Calculated properties

r2SCAN on r2SCAN+rVV10 geometries gives a surface Al atom (bonded to 6 Al, and to Cl of the adsorbate; 0.3 Å above the adsorbate-free surface's top heavy atom) beside the adsorbed product of the step MoCl5 → MoCl4* + Cl* on clean Al(111) (adsorbed at an areal density of 0.91/nm²) (remark: the product may have lower forms) an Al Bader charge (ground state) of 0.84 e and a final-state partial charge on Al from Bader analysis, including the charge of the core hole of -0.42 e.